Computed values

We ran HSE06-D3(BJ)//r2SCAN+rVV10 on the etch step (*Si)SiF3 + F(g) → *Si• + SiF4(g) (F• breaking the last Si-Si back bond; once the site has reacted with 2 F2; Ge in place of one of the site's Si neighbours) on Si(100)-(2×1), with one F on each dimer atom (1.18 nm² cell) (remark: this method missed its lab check on barriers; its electronic state is in doubt; no saddle was found; semilocal DFT tends to lower or remove radicals' barriers) and found that its overall barrier including desorption (largest rise from any state to a later one) is 0.43 eV.

When the etch step *Hf + *OH + HF(g) + H2O(g) → *Hf-F + H2O(g) + H2O(g) (HF turning OH into H2O, with H2O as the proton's relay) on hydroxylated monoclinic HfO2(-111), with 2.3 terminal OH and 2.3 bridging OH per nm² (1.31 nm² cell) is calculated with RPBE//r2SCAN+rVV10 (remark: not checked against measurements; a better way to the gas may need less; no saddle was found; the barrier from the intact adsorbed state is unknown), the overall barrier including desorption (largest rise from any state to a later one) is 1.08 eV.

When H penetration into NiSi(111) (Ni/Si termination) (axes b < a < c, 1.3 H atoms/nm², from its most stable site on the surface to that up to 2.15 Å deep) is calculated with RPBE on rescaled rev-vdW-DF2 geometries (remark: not checked against measurements; a lower route may have been missed), the Ea (overall, without ZPE) is 1.32 eV.

When diffusion of subsurface H toward the Al/Sc-terminated Al3Sc(111) surface (H coverage 1.1 nm⁻², lowest-energy subsurface site (depth ≤ 2.15 Å) → lowest-energy adsorption site) is calculated with BEEF-vdW on rescaled rev-vdW-DF2 geometries (remark: not checked against measurements), the Ea (overall, without ZPE) is 0.02 eV.

We ran BEEF-vdW on rescaled rev-vdW-DF2 geometries on hydrogen outdiffusion at the rhodium (111) surface (H adlayer at 14.2 at./nm² (8 at./cell), only the most weakly held atom starting below the surface, from its energetically preferred site within a depth of 2.15 Å to its preferred surface site) (remark: not checked against measurements) and found that its Ea (overall, without ZPE) is 0.15 eV.

We ran HSE06-D3(BJ)//r2SCAN+rVV10 with a ωB97M-V cluster correction on the etch step (*CH2)(*O)2SiF + HF(g) + H2O(g) → (*CH2)(*O)SiF2 + *OH + H2O(g) (HF breaking the Si-O back bond, with H2O as the proton's relay; CH2 in place of one of the site's O neighbours) on α-cristobalite SiO2(101) surface with 4.9 single silanols/nm² (in-plane cell area of 1.63 nm²) (remark: r2SCAN+rVV10 missed its lab check on barriers; a better way to the gas may need less) and found that its overall energy barrier (largest increase from any state to a subsequent one, including desorption) is 1.46 eV.

We ran RPBE//r2SCAN+rVV10 on the reaction OH* + EtSH → SEt* + H2O (surface group's replacement) on hydroxylated monoclinic ZrO2(-111) with 4.5 bridging OH/nm² (surface supercell of 1.33 nm²) (remark: not checked against measurements; no saddle was found; the barrier from the intact adsorbed state is unknown; the product isn't quite the equation's) and found that its overall energy barrier including desorption (largest rise from any state to a later one) is 0.58 eV.

When H out-diffusion at Si-terminated CoSi2(111) (H coverage 2.0 nm⁻², lowest-energy subsurface site (depth ≤ 2.58 Å) → lowest-energy adsorption site) is calculated with rev-vdW-DF2 (remark: not checked against measurements; the thin clean slab is slightly more stable with its upper planes slid), the Ea (overall, without ZPE) is 0.16 eV, the zero-point vibrational energy (ZPVE) correction to the barrier height is -0.04 eV and the attempt frequency at 300 °C is 8.8e+12 s⁻¹.